Computed values

GGA-PBE predicts that CoCuAl2 (#225) has a formation energy of -0.4 eV per atom.

SevenNet-l3i5+D3(BJ) (machine-learned potential) predicts that Mg2TiHfO6 (#146) has a formation energy of -3.1 eV per atom.

MACE-MPA-0 (machine-learned potential) gives NaScNb2O6 (#123) a formation energy of -2.5 eV per atom.

AM05 gives PbBiInTe4 (#119) (remark: doubtful: it includes the strain energy of another functional's geometry) a formation energy of -0.1 eV per atom.

MACE-MPA-0 (machine-learned potential) gives Ba2HgGeO5 (#25) a formation energy of -1.8 eV per atom.

vdW-DF2 gives Ni4Cu5Sn3 (P3m1) a formation energy of 0.1 eV per atom.

r²SCAN predicts that PdPtCu6 (Fm-3m) has a formation energy of -0.1 eV per atom.

PET-OMat-S (machine-learned potential) gives V3As2Se3 (#189) (remark: not the ground state) a formation energy of -0.2 eV per atom.

MACE-MPA-0 (machine-learned potential) predicts that NbMoN2 (P-6m2) has a formation energy of -0.7 eV per atom.

optB88-vdW predicts that In4AlSb5 (#160) has a formation energy of -0.1 eV per atom.

MACE-MPA-0+D3(BJ) (machine-learned potential) predicts that ScPb2BiO6 (Pmm2) has a formation energy of -1.8 eV per atom.

GGA-PBEsol predicts that Sc5Al3N8 (#6) (remark: doubtful: it includes the strain energy of another functional's geometry) has a formation energy of -1.8 eV per atom.

r²SCAN gives AuInO2 (P63/mmc) (remark: doubtful: it includes the strain energy of another functional's geometry) a formation energy of -1.2 eV per atom.

r²SCAN gives CaCuH3 (#221) a formation energy of -0.4 eV per atom.

GGA-PBE gives Sc7GaN8 (R-3m) a formation energy of -1.7 eV per atom.

PET-MAD-S 1.6 (machine-learned potential) predicts that Rb5AuSe3 (#189) has a formation energy of -1.0 eV per atom.